Simulation summary

When the point defect V_O× (site 2 of 6) in Ti₃NbO₈ in Pmm2 (vs. pure elements, 24 atoms/cell) is calculated with MACE-MPA-0 (machine-learned potential), the formation energy is 6.18 eV.

We ran PBE+D3 on a (010) slab of GaInPAs in Cm (8.2-Å-thick slab) and found that its ionization potential is 5.25 eV.